First-principles data

loss of one H atom from adsorbed CH2NCH to the Ni/Si-terminated NiSi(111) surface, leaving CH2NC* and H*
functional: harmonic transition-state theory on rev-vdW-DF2
remark: this method missed its lab check on barriers
log₁₀ of the forward rate constant k_f (s⁻¹) at 200 °C: 3.0
log₁₀ of the forward rate constant k_f (s⁻¹) at 300 °C: 4.9
log₁₀ of the forward rate constant k_f (s⁻¹) at 400 °C: 6.1
log10 k_b (s⁻¹ per site, unit coverages) at 300 °C: 5.1

elementary step cyclo[CCCH(O)CHCH]* + O* -> cyclo[CCCCH(O)CH]* + OH* on the Ru(10-15) surface
functional: harmonic transition-state theory on rev-vdW-DF2
remark: this method missed its lab check on barriers
log10 of the forward rate coefficient in s⁻¹ per surface site at 200 °C, for unit coverages of the reactants: -3.8
log10 of the forward rate coefficient in s⁻¹ per surface site at 300 °C, for unit coverages of the reactants: -0.8
log10 of the forward rate coefficient in s⁻¹ per surface site at 400 °C, for unit coverages of the reactants: 1.4
log10 k_b (s⁻¹ per site, unit coverages) at 300 °C: 2.4

CH3NCH2(a) → CH3NCH(a) + H(a) on the Mo(111) facet
functional: harmonic transition-state theory on RPBE//rev-vdW-DF2
log₁₀ of the forward rate constant k_f (s⁻¹) at 200 °C: 9.3
log₁₀ of the forward rate constant k_f (s⁻¹) at 300 °C: 10.1
log₁₀ of the forward rate constant k_f (s⁻¹) at 400 °C: 10.6
log10 k_b (s⁻¹ per site, unit coverages) at 300 °C: 8.3
common logarithm of the reaction probability per molecule striking the surface from the gas at 300 °C: 0.0

the reaction AlH2(Cp)* → AlH2* + (Cp)* on Al-terminated Al3Ta(110)
functional: harmonic transition-state theory on rev-vdW-DF2
remark: this method missed its lab check on barriers
log₁₀ of the forward rate constant k_f (s⁻¹) at 200 °C: 3.8
log₁₀ of the forward rate constant k_f (s⁻¹) at 300 °C: 5.5
log₁₀ of the forward rate constant k_f (s⁻¹) at 400 °C: 6.6
log10 k_b (s⁻¹ per site, unit coverages) at 300 °C: 10.4
common logarithm of the reaction probability per molecule striking the surface from the gas at 300 °C: 0.0

loss of one H atom from adsorbed CH3CHNCH3 to the Al/Sc-terminated Al3Sc(111) surface, leaving CH3CNCH3* and H*
functional: harmonic transition-state theory on rev-vdW-DF2
remark: this method missed its lab check on barriers
log₁₀ of the forward rate constant k_f (s⁻¹) at 200 °C: 8.9
log₁₀ of the forward rate constant k_f (s⁻¹) at 300 °C: 9.6
log₁₀ of the forward rate constant k_f (s⁻¹) at 400 °C: 10.1
log10 k_b (s⁻¹ per site, unit coverages) at 300 °C: 8.1
common logarithm of the reaction probability per molecule striking the surface from the gas at 300 °C: 0.0

dissociation of adsorbed SiH2Br into adsorbed SiHBr and H on Si/Ti-terminated C54 TiSi2(131) (a < b < c setting)
functional: harmonic transition-state theory on rev-vdW-DF2
remark: this method missed its lab check on barriers; the barrier may be too low, as DFT didn't follow the whole path
log₁₀ of the forward rate constant k_f (s⁻¹) at 200 °C: 9.1
log₁₀ of the forward rate constant k_f (s⁻¹) at 300 °C: 9.8
log₁₀ of the forward rate constant k_f (s⁻¹) at 400 °C: 10.3
log10 k_b (s⁻¹ per site, unit coverages) at 300 °C: 7.8

the reaction Me-amd* + N2H4* → HMe-amd* + NH2NH* on Ir(111), HMe-amd: N,N'-dimethylacetamidine, Me-amd: N,N'-dimethylacetamidinate
functional: harmonic transition-state theory on r2SCAN+rVV10//rev-vdW-DF2
remark: the same calculation in rev-vdW-DF2 missed its lab check on barriers; the barrier may be too low, as DFT didn't follow the whole path
log10 of the forward rate coefficient in s⁻¹ per surface site at 200 °C, for unit coverages of the reactants: 5.8
log10 of the forward rate coefficient in s⁻¹ per surface site at 300 °C, for unit coverages of the reactants: 6.8
log10 of the forward rate coefficient in s⁻¹ per surface site at 400 °C, for unit coverages of the reactants: 7.6
log10 k_b (s⁻¹ per site, unit coverages) at 300 °C: 6.9

conversion of adsorbed Al(CH3)2ClF and adsorbed TiF3 into adsorbed Ti(CH3)F3 and adsorbed Al(CH3)ClF on Al-terminated Al3Ti(110)
functional: harmonic transition-state theory on optB88-vdW//rev-vdW-DF2
remark: the same calculation in rev-vdW-DF2 missed its lab check on barriers; a lower minimum lies just before the saddle
log10 of the forward rate coefficient in s⁻¹ per surface site at 200 °C, for unit coverages of the reactants: 0.0
log10 of the forward rate coefficient in s⁻¹ per surface site at 300 °C, for unit coverages of the reactants: 2.2
log10 of the forward rate coefficient in s⁻¹ per surface site at 400 °C, for unit coverages of the reactants: 3.7

cleavage of iodine from surface-bound SiICH2CHCH2, with SiCH2CHCH2 and I both staying adsorbed, on CoSi2(111) terminated by silicon
functional: harmonic transition-state theory on optB88-vdW//rev-vdW-DF2
remark: the same calculation in rev-vdW-DF2 missed its lab check on barriers
log₁₀ of the forward rate constant k_f (s⁻¹) at 200 °C: 8.8
log₁₀ of the forward rate constant k_f (s⁻¹) at 300 °C: 9.6
log₁₀ of the forward rate constant k_f (s⁻¹) at 400 °C: 10.2
log10 k_b (s⁻¹ per site, unit coverages) at 300 °C: 7.0

SiH3Cl* dissociation into SiH2Cl* and H* on the Si-terminated (112) surface of tetragonal MoSi2 with 14.5 preadsorbed F atoms per nm², cell cross-section 1.24 nm^2
functional: harmonic transition-state theory on rev-vdW-DF2
remark: this method missed its lab check on clean surfaces' barriers; the surface itself rearranges; the layer has a lower arrangement that the search missed; the layer rearranges into a higher form than its reference, and a lower one may exist; may include a further rebuilding of the surface
log₁₀ of the forward rate constant k_f (s⁻¹) at 200 °C: -2.2
log₁₀ of the forward rate constant k_f (s⁻¹) at 300 °C: 0.3
log₁₀ of the forward rate constant k_f (s⁻¹) at 400 °C: 2.1

dissociation of Rh(hfac)(CO)2* into Rh(CO)2* and hfac* on Rh(111), hfac: hexafluoroacetylacetonate
functional: harmonic transition-state theory on rev-vdW-DF2
remark: this method missed its lab check on barriers
log₁₀ of the forward rate constant k_f (s⁻¹) at 200 °C: 3.9
log₁₀ of the forward rate constant k_f (s⁻¹) at 300 °C: 5.5
log₁₀ of the forward rate constant k_f (s⁻¹) at 400 °C: 6.6
log10 k_b (s⁻¹ per site, unit coverages) at 300 °C: 6.7
common logarithm of the reaction probability per molecule striking the surface from the gas at 300 °C: 0.0

reaction Ni(iPr-dad)* → Ni* + iPr-dad* on Si-terminated NiSi2(111), iPr-dad: 1,4-diisopropyl-1,4-diazabutadiene
functional: harmonic transition-state theory on r2SCAN+rVV10//rev-vdW-DF2
remark: the same calculation in rev-vdW-DF2 missed its lab check on barriers; the saddle has no imaginary mode on a rigid slab; the barrier may be too low, as DFT didn't follow the whole path
log₁₀ of the forward rate constant k_f (s⁻¹) at 200 °C: 4.5
log₁₀ of the forward rate constant k_f (s⁻¹) at 300 °C: 5.9
log₁₀ of the forward rate constant k_f (s⁻¹) at 400 °C: 6.9
log10 k_b (s⁻¹ per site, unit coverages) at 300 °C: 2.6

the reaction Al(Me-amd)(CH3)2* → Al(Me-amd)(CH3)* + CH3* on Al/Co-terminated CoAl(110), Me-amd: N,N'-dimethylacetamidinate
functional: harmonic transition-state theory on r2SCAN+rVV10//rev-vdW-DF2
remark: the same calculation in rev-vdW-DF2 missed its lab check on barriers; a bond is so stretched that an adsorbate may be little more than its pieces; the slab's lower magnetic state isn't used
log₁₀ of the forward rate constant k_f (s⁻¹) at 200 °C: 9.2
log₁₀ of the forward rate constant k_f (s⁻¹) at 300 °C: 10.0
log₁₀ of the forward rate constant k_f (s⁻¹) at 400 °C: 10.5

reaction Al(CH3CH(CH2)CH3)(dmap)* → Al(dmap)* + CH3CH(CH2)CH3* on Al/Ni-terminated NiAl(110), dmap: 1-dimethylamino-2-propoxide
functional: harmonic transition-state theory on r2SCAN+rVV10//rev-vdW-DF2
remark: the same calculation in rev-vdW-DF2 missed its lab check on barriers
log₁₀ of the forward rate constant k_f (s⁻¹) at 200 °C: 1.3
log₁₀ of the forward rate constant k_f (s⁻¹) at 300 °C: 3.3
log₁₀ of the forward rate constant k_f (s⁻¹) at 400 °C: 4.7
log10 k_b (s⁻¹ per site, unit coverages) at 300 °C: 8.9

surface reaction Mo(NH2)Br4(ads) → MoBr4(ads) + NH2(ads) on Mo/N-terminated β-Mo2N(001)
functional: harmonic transition-state theory on rev-vdW-DF2
remark: this method missed its lab check on barriers
log₁₀ of the forward rate constant k_f (s⁻¹) at 200 °C: 4.2
log₁₀ of the forward rate constant k_f (s⁻¹) at 300 °C: 5.8
log₁₀ of the forward rate constant k_f (s⁻¹) at 400 °C: 6.8
log10 k_b (s⁻¹ per site, unit coverages) at 300 °C: 2.4

isomerization of adsorbed cyclo[CHCHCHCHCHCHCHCH] to adsorbed open-chain CHCHCHCHCHCHCHCH on the (111) surface of copper
functional: harmonic transition-state theory on rev-vdW-DF2
remark: this method missed its lab check on barriers; only an estimate, as no saddle converged
log₁₀ of the forward rate constant k_f (s⁻¹) at 200 °C: -8.1
log₁₀ of the forward rate constant k_f (s⁻¹) at 300 °C: -4.4
log₁₀ of the forward rate constant k_f (s⁻¹) at 400 °C: -1.7
log10 of the reverse rate constant in s⁻¹ at 300 °C: 5.0
common logarithm of the reaction probability per molecule striking the surface from the gas at 300 °C: -6.5

Ta(CH3O)2N* → Ta(CH3O)N* + CH3O* on TaN(10-11) (ε phase, N-term.)
functional: harmonic transition-state theory on r2SCAN+rVV10//rev-vdW-DF2
remark: the same calculation in rev-vdW-DF2 missed its lab check on barriers; an earlier saddle may be higher
log₁₀ of the forward rate constant k_f (s⁻¹) at 200 °C: 2.9
log₁₀ of the forward rate constant k_f (s⁻¹) at 300 °C: 4.8
log₁₀ of the forward rate constant k_f (s⁻¹) at 400 °C: 6.1
log10 k_b (s⁻¹ per site, unit coverages) at 300 °C: 5.7

surface reaction WO2Cl2(ads) + Zn(ads) → WO2Cl(ads) + ZnCl(ads) on W(110)
functional: harmonic transition-state theory on rev-vdW-DF2
remark: this method missed its lab check on barriers; a pose with a barely broken bond is lower; only an estimate, as no saddle converged
log10 of the forward rate coefficient in s⁻¹ per surface site at 200 °C, for unit coverages of the reactants: 10.0
log10 of the forward rate coefficient in s⁻¹ per surface site at 300 °C, for unit coverages of the reactants: 10.4
log10 of the forward rate coefficient in s⁻¹ per surface site at 400 °C, for unit coverages of the reactants: 10.7

CH3C(C)CH3* ⟶ CH3C(C)CH2* + H* at the Al-terminated (110) facet of γ-phase TiAl
functional: harmonic transition-state theory on optB88-vdW//rev-vdW-DF2
remark: the same calculation in rev-vdW-DF2 missed its lab check on barriers
log₁₀ of the forward rate constant k_f (s⁻¹) at 200 °C: 2.4
log₁₀ of the forward rate constant k_f (s⁻¹) at 300 °C: 4.2
log₁₀ of the forward rate constant k_f (s⁻¹) at 400 °C: 5.5
log10 k_b (s⁻¹ per site, unit coverages) at 300 °C: 2.4

cleavage of fluorine from surface-bound SiF3N(CH3)2, with SiF2N(CH3)2 and F both staying adsorbed, on Mo3Si(110) terminated by silicon
functional: harmonic transition-state theory on RPBE//rev-vdW-DF2
remark: the barrier may be too low, as DFT didn't follow the whole path; DFT didn't follow the whole path; the reactant is unbound in this method, so this means little
log₁₀ of the forward rate constant k_f (s⁻¹) at 200 °C: 2.7
log₁₀ of the forward rate constant k_f (s⁻¹) at 300 °C: 4.1
log₁₀ of the forward rate constant k_f (s⁻¹) at 400 °C: 5.0

loss of one Cl atom from adsorbed AlCl4 to the Al/Rh-terminated RhAl(110) surface, leaving AlCl3* and Cl*
functional: harmonic transition-state theory on RPBE//rev-vdW-DF2
log₁₀ of the forward rate constant k_f (s⁻¹) at 200 °C: 6.2
log₁₀ of the forward rate constant k_f (s⁻¹) at 300 °C: 7.3
log₁₀ of the forward rate constant k_f (s⁻¹) at 400 °C: 8.0
log10 k_b (s⁻¹ per site, unit coverages) at 300 °C: 4.4

cleavage of iodine from surface-bound SiBrI3, with SiBrI2 and I both staying adsorbed, on tetragonal WSi2(112) terminated by silicon
functional: harmonic transition-state theory on RPBE//rev-vdW-DF2
remark: an adsorbate has partly split
log₁₀ of the forward rate constant k_f (s⁻¹) at 200 °C: 11.6
log₁₀ of the forward rate constant k_f (s⁻¹) at 300 °C: 11.6
log₁₀ of the forward rate constant k_f (s⁻¹) at 400 °C: 11.7

loss of one Cl atom from adsorbed Al(CH3)2Cl to the Al/Ir-terminated IrAl(110) surface, leaving Al(CH3)2* and Cl*
functional: harmonic transition-state theory on rev-vdW-DF2
remark: this method missed its lab check on barriers
log₁₀ of the forward rate constant k_f (s⁻¹) at 200 °C: 8.0
log₁₀ of the forward rate constant k_f (s⁻¹) at 300 °C: 8.9
log₁₀ of the forward rate constant k_f (s⁻¹) at 400 °C: 9.6
log10 k_b (s⁻¹ per site, unit coverages) at 300 °C: 10.5
common logarithm of the reaction probability per molecule striking the surface from the gas at 300 °C: 0.0

cleavage of iodine from surface-bound TaI2, with TaI and I both staying adsorbed, on TaSi2(10-12) terminated by silicon
functional: harmonic transition-state theory on r2SCAN+rVV10//rev-vdW-DF2
remark: the same calculation in rev-vdW-DF2 missed its lab check on barriers; the surface itself rearranges
log₁₀ of the forward rate constant k_f (s⁻¹) at 200 °C: 10.6
log₁₀ of the forward rate constant k_f (s⁻¹) at 300 °C: 11.0
log₁₀ of the forward rate constant k_f (s⁻¹) at 400 °C: 11.2
log10 k_b (s⁻¹ per site, unit coverages) at 300 °C: 9.6